Computed values

formula  space group  case  theory  remark  result
Mg$_{5}$RhAg  P4/mmm, no. 123  neutral $\mathrm{Ag_{i}}$, supercell of 28 atoms  HISS  -  DOS within ~0.4 eV of E$_{F}$ 0.337 states/eV per atom
WAlO4  C2/m  P substituting for O (site 1 of 3), 6.25% P  PBEsol  -  a-axis lattice constant 9.750 angstrom; cell length b 5.698 angstrom; c-axis length 4.875 angstrom; average of the 3 shortest interatomic distances from the doping site 2.307 angstrom; change in average atomic volume 12.37 %
Ga6Te3SeS2  Cm  sheet, 1 layer  LDA  doubtful  conduction band minimum below the vacuum level 3.94 eV
RuNiCu  P3m1, no. 156  $\mathrm{Ir_{Ru}}$, 1 of 9 replaced  optB86b-vdW  doubtful: it includes the strain energy of another functional's geometry  substitution energy -0.40 eV
Zn5SSe3Te  R3m  (11-20) surface, 4.0 Å film  PBEsol  -  valence band maximum below the vacuum level 5.75 eV
HSbS$_{2}$  P$\bar{1}$, no. 2  neutral $\mathrm{V_{Sb}}$, supercell of 32 atoms  r2SCAN  -  net magnetic moment of the simulation cell (spin only) 1 μB; max. atomic spin moment m$_{s}$ 0.178 μB
Fe3PtNi4  R-3m  neutral Ni vacancy (next to 6 Fe and 6 Ni), 32-atom cell  PBEsol  -  DOS within ~0.4 eV of E$_{F}$ 1.083 states/eV per atom; spin polarization around the Fermi energy -50.38 %; max. atomic spin moment m$_{s}$ 2.654 μB
InSbGeTe$_{4}$  R3m, no. 160  neutral $\mathrm{V_{Sb}}$, supercell of 28 atoms  r²SCAN+rVV10  doubtful  net magnetic moment of the simulation cell (spin only) 0.001 μB; max. atomic spin moment m$_{s}$ 0.000 μB
Ca$_{2}$PtZn$_{3}$Ga$_{4}$  P$\bar{4}$m2, no. 115  -  BLYP  -  DOS within ~0.4 eV of E$_{F}$ 0.443 states/eV per atom
AgCu$_{2}$PS$_{4}$  Pmn2$_{1}$, no. 31  $\mathrm{Mo_{P}}$, 1 of 4 replaced  r2SCAN  -  net magnetic moment of the simulation cell (spin only) 1 μB; max. atomic spin moment m$_{s}$ 0.646 μB
BaZnBiSb  I4/mmm, no. 139  -  SG4  -  calculated VBM–CBM gap 0.00 eV
(010)-oriented ordered Mg$_{0.5}$Zn$_{0.5}$Te surface  Pna2$_{1}$, no. 33  17.7 Å thin film  HISS  -  calculated min. direct gap 3.352 eV